| formula | case | method | mean distance from N to 2 N neighbours (for the defect's N) [Å] |
|---|---|---|---|
| h-boron nitride | Al_B–N_B, charge state +2, C1 symmetry, experimental lattice parameters | PBEsol | 1.325 |